compound	space group	case	theory	result
As$_2$Fe$_2$H$_2$O$_{10}$Pb(201) surface	No. 12	outermost layer O, subsurface 2 O	r2SCAN+U	local moment on the iron atoms nearest the surface 3.92 μ_B
RbYbO2	R-3m	(10-14) surface, ending in O over RbYb	DFT-r2SCAN	local moment on the ytterbium atoms nearest the surface 0.88 μ_B
U2Co2Al	P4/mbm	(110) surface, ending in half a plane of U2Co2 over Co	DFT-r2SCAN	local moment on the cobalt atoms nearest the surface 1.15 μ_B; local moment on the uranium atoms nearest the surface 1.97 μ_B
B$_3$CoMn(010) surface	No. 63	outermost layer Co, subsurface B	DFT-r2SCAN	local moment on the cobalt atoms nearest the surface 1.11 μ_B; local moment on the manganese atoms nearest the surface 2.53 μ_B
T-CuLa$_2$O$_4$(001) surface	No. 139	outermost layer O, subsurface La	DFT-r2SCAN	local moment on the copper atoms nearest the surface 0.49 μ_B
BaNi2V2O8	R-3	(01-15) surface, ending in O over 2 O	r2SCAN+U	local moment on the nickel atoms nearest the surface 1.60 μ_B
Co$_2$GdSi$_2$(103) surface	No. 139	outermost layer Co, subsurface Si	DFT-r2SCAN	local moment on the gadolinium atoms nearest the surface 7.10 μ_B
FeGaNi$_2$(110) surface	No. 225	outermost layer FeGaNi2, subsurface FeGaNi2	DFT-r2SCAN	local moment on the nickel atoms nearest the surface 0.57 μ_B; local moment on the iron atoms nearest the surface 3.26 μ_B
AlMn(100) surface	No. 51	outermost layer AlMn, subsurface AlMn	DFT-r2SCAN	local moment on the manganese atoms nearest the surface 3.75 μ_B
Ca$_6$MnN$_5$(10$\bar{1}$2) surface	No. 193	outermost layer Ca, subsurface N	DFT-r2SCAN	local moment on the manganese atoms nearest the surface 1.65 μ_B
TiVF6	Fm-3m	(100) surface, ending in F over TiVF4	r2SCAN+U	local moment on the vanadium atoms nearest the surface 2.12 μ_B
Sr2Cu(AsO4)2	C2/m	(310) surface, ending in 3 O over O	DFT-r2SCAN	local moment on the copper atoms nearest the surface 0.61 μ_B